First-principles data

At the TASK on r²SCAN geometries level, Sb_Ga-doped α-Ga2O3 (R-3c) at 3.12% Ga-site occupancy (1.3×10^21 cm^-3) (periodically repeated neutral dopants, lattice constants fixed at the undoped r2SCAN values, no SOC) (remark: not checked against measurements) shows a theoretical first moment of the Sb s gap-state energy referenced to the VBM of 2.90 eV, a theoretical onset of the Sb s impurity band in the band gap, measured from the valence band top of 2.72 eV, a theoretical energy of the top of the Sb s gap level above Ev of 2.95 eV, a fractional occupation of the Sb s level in the band gap of 100 % and a percentage of the Sb s defect level within the gap projected onto Sb of 35 %.